Simulation summary

crystal	symmetry	case	functional	remark	result
HfO2/SiO2 on Si(001)	-	Hf atom (bonded to 5 O at 1.96 to 2.82 Å and 1 Si at 3.02 Å; 1.9 Å from the defect's centre; 0.6 Å into the amorphous SiO2 from the SiO2/HfO2 interface nearest the channel's upper face) at an O vacancy (charge 0; 0.1 Å into the amorphous SiO2 from the SiO2/HfO2 interface nearest the channel's upper face) in a stack	HSE06 ΔSCF	atoms' shifts narrowly missed their lab check; one small model of the interface; a final state kept from drawing electrons into an empty level; the frozen core made Hf's shifts 21% too large in test molecules; includes this model's interface dipole	Hf 4f core-level shift with respect to the mean binding energy in the interior of a-HfO2 without the defect 0.47 eV
4H-silicon carbide	-	F–Si defect pair (F_i–Si_C), 4H polytype, charge 0, spin 1/2, on the hexagonal site of C, about Cs symmetry, nucleus: Si with 3 C at 1.84 to 1.86 Å and 1 Si at 2.24 Å, 2.24 Å from the atom with the most spin	HSE06	this charge is never the stable one	spin density integrated over the atom's Voronoi cell 0.220 electrons; s-projected spin magnetization within the atom's PAW sphere 0.013 electrons; p-projected spin magnetization within the atom's PAW sphere 0.108 electrons; d-projected spin magnetization within the atom's PAW sphere 0.015 electrons
PF2 adsorbed on Al-terminated Ni2Al3(10-11)	-	-	rev-vdW-DF2	some starts fell apart, so it may be short-lived	closest P(ads)–Al(surf) contact 2.40 Å; F–P bond length in the adsorbate 1.62 Å
bare (110) surface of rutile TiO2	-	surface Ti atom (bonded to 5 O, and to N of the adsorbate; 1.2 Å below the adsorbate-free surface's top heavy atom; one of 2 alike) beside reacted Hf(NMe2)4 (split into C6H18HfN3 (on O and Ti) and C2H6N (on Ti)), 0.87 nm⁻² coverage	r2SCAN ΔSCF on r2SCAN+rVV10 geometries	its lab check passed, but had no case like this; other products may be lower; less sure for a transition metal in a compound	Ti 2p3/2 CLS in the initial-state approximation, relative to the substrate peak 0.17 eV
amorphous Ga2O3	-	Ga atom (bonded to 5 O; to 4 O without the defect; 3.81 Å from the defect) at an O vacancy holding two H (charge 0; as two H on metals; the missing O was bonded to 3 Ga; nearest metals Ga at 1.7 Å, Ga at 2.1 Å, Ga at 2.9 Å, Ga at 3.2 Å and Ga at 3.5 Å)	r²SCAN	such values missed their lab check; a learned potential made the glass	⁷¹Ga quadrupolar coupling constant C_Q -26.6 MHz; EFG tensor asymmetry 0.43
second intermediate in the aqueous cleavage of the Si-O bond of SiF-O at a corner of the cube Si8O12, whose other corners bear H (a cluster model of SiO2) by HF2⁻	-	3 further explicit waters, etchant at 1 mol/L, associative path; at this point: adduct	B3LYP-D4/C-PCM	-	distance between the central Si and the leaving O 1.827 Å
Ti(NMe2)4 adsorbed on bare β-Si3N4(0001)	-	non-dissociative adsorption, θ = 0.67 nm⁻²	rev-vdW-DF2//r2SCAN+rVV10	not checked against measurements; the surface is metastable, as it has a lower form; at best metastable, as a reacted form is lower in r2SCAN+rVV10	E_ads (negative for stable adsorption) -5.26 eV
diamond cubic silicon	-	Li–Au defect pair (Li_i–Au_Si), charge -1, spin 1/2, about C1 symmetry, nucleus: Li with 1 Au at 2.44 Å and 9 Si at 2.47 to 2.78 Å, part of the defect, 2.71 Å from the atom with the most spin	DD-PBE0 on HSE06 geometries	-	contact hyperfine coupling to the lithium-7 nucleus -0.70 MHz; dipolar HFCC A_dip of ⁷Li (A∥ = A_iso + 2A_dip) 0.48 MHz; ⁷Li quadrupolar coupling constant CQ 0.14 MHz; spin density integrated over the atom's Voronoi cell 0.017 electrons
Ta5N6	P63/mcm, #193	Zn at an interstitial site (Zn_i)	RPBE on r2SCAN geometries	not checked against measurements	dissolution energy of Zn, referenced to bulk Zn 2.79 eV
polar orthorhombic hafnia	Pca21, #29	W on the Hf site (WHf), charge -3, spin 1/2, about C1 symmetry, nucleus: Hf with 8 O at 2.03 to 2.86 Å, 3.7 Å from the atom with the most spin	r2SCAN on HSE06 geometries	hardly checked against measurements for such a metal; the electron may be partly the host's own; the isotropic part lacks core polarization	¹⁷⁷Hf Fermi contact hyperfine interaction 16.8 MHz; ¹⁷⁷Hf anisotropic hyperfine parameter b (A∥ = a + 2b) 0.65 MHz
the reaction CH3O* + NH3* → CH3OH* + NH2* on Hf/N-terminated HfN(100)	-	-	rev-vdW-DF2	not checked against measurements	reaction energy with each species adsorbed separately 0.95 eV
amorphous In-Ga-Zn-O (In:Ga:Zn = 2:1:3)	-	O atom (bonded to 1 In and 2 Zn at 1.86 to 2.09 Å), melt-quench model no. 3, without defects	LAK on r2SCAN geometries	such values missed their lab check; a learned potential made the glass	nuclear quadrupole coupling constant C_Q of ¹⁷O 3.45 MHz
Al(CH3CH(CH2)CH3)2(Me-amd) on Al/Ru-terminated RuAl(110)	-	Me-amd: N,N'-dimethylacetamidinate	optB88-vdW//rev-vdW-DF2	the same calculation in rev-vdW-DF2 missed its lab check on binding energies	Gibbs free energy change on adsorption (harmonic) at 200 °C and 10 Pa -0.92 eV; Gibbs free energy change on adsorption (harmonic) at 300 °C and 10 Pa -0.55 eV; Gibbs free energy change on adsorption (harmonic) at 400 °C and 10 Pa -0.19 eV
(001)-oriented polar orthorhombic Hf0.5Zr0.5O2 (space group Pca2_1) between short-circuited titanium-terminated TiN(111) electrodes	-	8 cation planes thick, ordered alloy, rock-salt TiN strained to the film, abrupt single-domain model, polarization relative to cubic fluorite, Pt in place of the metal of the electrode's first plane at the top interface, polarized away from the top interface	spin-polarized r2SCAN+rVV10 on geometries relaxed without spin	the same calculation in HSE06 missed its lab check; an electrode reconstructed; the film became distorted at an interface	electron Schottky barrier height with polarization pointing away from the interface 2.60 eV; electron Schottky barrier height with polarization pointing toward the interface 0.55 eV; φBp at the interface where P points from the electrode into the film 1.97 eV; p-type Schottky barrier with polarisation pointing towards the interface 4.02 eV
InGaZnO4 glass	-	reaction In-O + HCl → In-Cl + H-O of one molecule with one In-O bond, a single bond of length 2.12 Å selected for low TS energy, target In bound to 6 O, departing O bound to 1 Zn plus 2 In at 116° and 138° from the bond	r2SCAN+rVV10	a learned potential made the glass; other bonds change too; the molecule falls apart with no barrier	ZPE-corrected minus uncorrected reaction energy (both measured from the free gas and the empty glass) 0.17 eV
zinc-blende gallium arsenide	F-43m, #216	vacancy–Si defect pair (VGa–SiGa), charge -2, Cs symmetry, local vibrational mode: the 2nd highest of 3	HSE06 at r2SCAN's lattice	-	harmonic wavenumber for a supercell of 64 lattice sites with single-k-point sampling 364 cm-1